Simulation summary

When orthorhombic strontium tin selenide SrSn3Se4 (Cmmm, no. 65) is calculated with r2SCAN+rVV10, the interband ε2 (3 eV) is 18 and the interband ε2 (5 eV) is 8.0.
We ran r2SCAN on tetragonal intermetallic ZrCr2 (I41/amd, no. 141) and found that its interband ε2 (3 eV) is 16 and its interband ε2 (5 eV) is 10.
When Y5Pd2Te2 (Cmce) is calculated with r2SCAN+rVV10, the interband ε2 (3 eV) is 8.4 and the interband ε2 (5 eV) is 8.2.
We ran r2SCAN on monoclinic intermetallic La2YNi4Ga2 (C2/m, no. 12) and found that its interband ε2 (3 eV) is 12 and its interband ε2 (5 eV) is 7.0.
When SrZn3Ga2 (C2/m) is calculated with r2SCAN, the interband ε2 (3 eV) is 15 and the interband ε2 (5 eV) is 4.8.
When orthorhombic intermetallic Ba3Pt2Bi3 (Cmcm, no. 63) is calculated with r2SCAN+rVV10, the interband ε2 (3 eV) is 13 and the interband ε2 (5 eV) is 6.9.
We ran r2SCAN on monoclinic intermetallic La4Ni2In3 (P2/m, no. 10) and found that its interband ε2 (0.5 eV) is 68, its interband ε2 (0.75 eV) is 49, its interband ε2 (1 eV) is 33, its interband ε2 (1.25 eV) is 26, its interband ε2 (1.5 eV) is 24 and its interband ε2 (2 eV) is 21.
We ran r2SCAN+rVV10 on rhombohedral bismuth tin telluride BiSn3Te4 (R-3m, no. 166) and found that its interband ε2 (0.5 eV) is 78, its interband ε2 (0.75 eV) is 30, its interband ε2 (1 eV) is 33, its interband ε2 (1.25 eV) is 47, its interband ε2 (1.5 eV) is 73 and its interband ε2 (2 eV) is 29.
We ran r2SCAN on Tc3NiP4 (Pm) and found that its interband ε2 (3 eV) is 15 and its interband ε2 (5 eV) is 15.
We ran r2SCAN on tetragonal lanthanum rhodium platinum germanide La2Rh4PtGe3 (P-4m2, no. 115) and found that its interband ε2 (0.5 eV) is 74, its interband ε2 (0.75 eV) is 40, its interband ε2 (1 eV) is 37, its interband ε2 (1.25 eV) is 32, its interband ε2 (1.5 eV) is 30 and its interband ε2 (2 eV) is 17.
When Sc2ZnAs (Amm2) is calculated with r2SCAN, the interband ε2 (3 eV) is 13 and the interband ε2 (5 eV) is 13.
We ran r2SCAN on MgNiSn3 (C2/m) and found that its interband ε2 (0.5 eV) is 116, its interband ε2 (0.75 eV) is 89, its interband ε2 (1 eV) is 58, its interband ε2 (1.25 eV) is 40, its interband ε2 (1.5 eV) is 34 and its interband ε2 (2 eV) is 22.
We ran r2SCAN on CsCl-type CaHg (Pm-3m, no. 221) and found that its interband ε2 (3 eV) is 4.9 and its interband ε2 (5 eV) is 5.5.
When tetragonal intermetallic Nb14MoZn (P4/mmm, no. 123) is calculated with r2SCAN, the interband ε2 (3 eV) is 18 and the interband ε2 (5 eV) is 17.
When orthorhombic intermetallic CaMgPtIn (Amm2, no. 38) is calculated with r2SCAN, the interband ε2 (0.5 eV) is 110, the interband ε2 (0.75 eV) is 63, the interband ε2 (1 eV) is 31, the interband ε2 (1.25 eV) is 22, the interband ε2 (1.5 eV) is 15 and the interband ε2 (2 eV) is 11.
We ran r2SCAN on Hf2AuC (P63/mmc) and found that its interband ε2 (3 eV) is 12 and its interband ε2 (5 eV) is 6.9.
We ran r2SCAN on ScMgZnAl (Pmmm) and found that its interband ε2 (0.5 eV) is 37, its interband ε2 (0.75 eV) is 30, its interband ε2 (1 eV) is 25, its interband ε2 (1.25 eV) is 19, its interband ε2 (1.5 eV) is 20 and its interband ε2 (2 eV) is 20.
When Er3Pd7P4 (C2/m) is calculated with r2SCAN, the interband ε2 (3 eV) is 12 and the interband ε2 (5 eV) is 7.0.
When orthorhombic magnesium antimonide Mg5Sb4 (Cmce, no. 64) is calculated with r2SCAN, the interband ε2 (0.5 eV) is 17, the interband ε2 (0.75 eV) is 13, the interband ε2 (1 eV) is 11, the interband ε2 (1.25 eV) is 10, the interband ε2 (1.5 eV) is 13 and the interband ε2 (2 eV) is 18.
We ran r2SCAN on trigonal Hf3GaCN (P-3m1, no. 164) and found that its interband ε2 (3 eV) is 11 and its interband ε2 (5 eV) is 7.4.
We ran r2SCAN on Tb3AlC (Pm-3m) and found that its interband ε2 (3 eV) is 13 and its interband ε2 (5 eV) is 5.8.
We ran r2SCAN on Sc2SbN (P4/nmm) and found that its interband ε2 (3 eV) is 12 and its interband ε2 (5 eV) is 8.4.
When Sr2PdIn8 (P4/mmm) is calculated with r2SCAN, the interband ε2 (3 eV) is 6.5 and the interband ε2 (5 eV) is 4.1.
We ran r2SCAN on Pd4CuIn (C2/m) and found that its interband ε2 (3 eV) is 9.7 and its interband ε2 (5 eV) is 5.2.